Crystal; Space group; Method; Remark; Result
calcium iron chromium nitride Ca6FeCrN6; P-6, #174; r2SCAN; the magnetic order is undecided; total magnetic moment per atom 0.00 μB per atom
BBiO4Tl2; P-1, #2; r2SCAN; -; E_form -1.50 eV per atom